Calculated properties

Compound  Symmetry  Method  Remark  Result
In3Mg3Y2  Pmmm  DFT (r2SCAN)  -  phonon-limited resistivity at 300 K along the most conductive direction (r2SCAN, with any spin-orbit correction) 16.72 μΩ-cm
wolframite-type MoNiO4  -  Boltzmann equation in the hybrid HSE06  without scattering by spins  HSE06 Boltzmann-transport lattice thermal conductivity anisotropy (highest/lowest direction) at 300 K 2.18; HSE06-BTE phonon thermal conductivity at 300 K, minimised over all directions 4.43 W m-1 K-1; orientationally averaged κ_ph at T = 300 K from the BTE with HSE06 force constants 6.72 W m-1 K-1
PtSr3Na2  Cmmm  Eliashberg theory (on r2SCAN's linear response, with PBEsol's spin-orbit correction)  -  linear specific heat coefficient γ_el (r2SCAN, incl. any SOC correction) 8.56 mJ/(mol K²); anisotropic Eliashberg Tc with the r2SCAN functional (incl. SOC correction, if any) 0.0 K; electron-phonon coupling constant 0.18; superconducting critical temperature T_c from the isotropic Eliashberg equations 0.0 K; product λ⟨ω²⟩ of EPC constant and mean square phonon frequency in r2SCAN, with any SOC correction 14 meV²; logarithmic average phonon frequency ω_log in r2SCAN, including any spin-orbit correction 6.5 meV
Al2MgO4 spinel  Fd-3m  a fit to the RPA's screening (on r2SCAN's bands)  -  screening parameter μ 1.47 Å⁻¹
Tl6TeO6  R-3  r2SCAN+U  -  magnetization M 0.00 Bohr magnetons per atom
CdGe2As2  R-3m  r2SCAN+rVV10  -  formation energy from the elements 0.02 eV atom⁻¹
NaIrO3  Cmcm  the Boltzmann equation for a metal (on r2SCAN's electron-phonon coupling, with PBEsol's spin-orbit correction)  -  electron mean free path λ at 300 K (r2SCAN, with any SOC correction) 3.3 nm; r2SCAN electron-phonon resistivity at 300 K, SOC-corrected where applicable 74.61 μΩ-cm; 300 K resistivity of 8-nm-wide square nanowires from r2SCAN, corrected for spin-orbit interaction where applicable 44.7 μΩ-cm; Drude relaxation time at 300 K 12.4 fs; r2SCAN electrical resistivity anisotropy ratio (max/min, including any SOC correction) 114.91; phonon-limited resistivity at 300 K along the most conductive direction (r2SCAN, with any spin-orbit correction) 41.00 μΩ-cm
AgCuAl2S4  I-42m  strained cells' stresses (r2SCAN)  -  longitudinal modulus used as AMSET input 118 GPa